DFT results

rutile-phase TiO2 containing 2 Al in place of Ti and 1 vacant O site per 16 formula units (lowest arrangement found, stress-free) was studied in DFT (PBEsol) (remark: not checked against measurements), where its energy relative to 0.875 rutile TiO2 + 0.063 corundum Al2O3 equals 81.1 meV per formula unit.